Calculated properties

Q: What does HSE06 hybrid DFT give for tetragonal BaCrNiAs2 in I-4m2 (remark: doubtful)?
A: The density of states within about 0.2 eV of the Fermi level is 0.187 states/eV per atom, the spin polarisation near the Fermi level is 100 % and the largest spin moment on one atom is 3.335 μB.

Q: What does r2SCAN meta-GGA give for tetragonal CaCo2Si2 in I4/mmm (uniaxially strained by +1% along [110])?
A: The density of states within about 0.2 eV of the Fermi level is 0.365 states/eV per atom, the energy relative to the unstrained cell is 1.148 meV/atom and the uniaxial stress, positive in tension is 2.450 GPa.

Task: estimate the TM result for cubic Ba2IrPdO6 in Fm-3m (remark: not the ground state).
Answer: density of states within about 0.2 eV of the Fermi level 1.328 states/eV per atom

Q: What does AM05 give for HfMoNi6 in P-6m2?
A: The density of states within about 0.2 eV of the Fermi level is 0.728 states/eV per atom.

Q: What does HSE06 hybrid DFT give for Ca2HfZrSbP3 in Pm (+1% biaxial strain in the (001) plane)?
A: The density of states within about 0.2 eV of the Fermi level is 0.100 states/eV per atom, the energy relative to the unstrained cell is 2.024 meV/atom and the mean in-plane stress, positive in tension is 1.391 GPa.

Task: estimate the r2SCAN meta-GGA result for rhombohedral Si5Ge3Sn2 in R3m (at p = 4 GPa).
Answer: density of states within about 0.2 eV of the Fermi level 0.061 states/eV per atom

Q: What does N12 give for TaVIn in Imma?
A: The density of states within about 0.2 eV of the Fermi level is 0.865 states/eV per atom.

Task: estimate the r2SCAN meta-GGA result for hexagonal LaCuAs in P63/mmc.
Answer: density of states within about 0.2 eV of the Fermi level 0.709 states/eV per atom

Q: What does HSE12 give for rhombohedral CaTiSb2 in R3m?
A: The density of states within about 0.2 eV of the Fermi level is 0.236 states/eV per atom and the mean Fermi velocity is 4.855 10⁵ m/s.

Task: estimate the GGA-PBEsol result for YNiZnSi2 in I-4m2.
Answer: density of states within about 0.2 eV of the Fermi level 0.227 states/eV per atom, shear modulus (Hill average) 79.35 GPa, Young's modulus (Hill average) 197.4 GPa, elastic constant C11 219.3 GPa, elastic constant C12 65.04 GPa and elastic constant C13 89.59 GPa

Q: What does r2SCAN meta-GGA give for cubic W3Mn in Fm-3m?
A: The density of states within about 0.2 eV of the Fermi level is 0.656 states/eV per atom, the spin polarisation near the Fermi level is 46.70 % and the largest spin moment on one atom is 2.772 μB.

Q: What does SCAN+rVV10 give for rhombohedral Pb3GeSi6 in R3m?
A: The density of states within about 0.2 eV of the Fermi level is 0.099 states/eV per atom.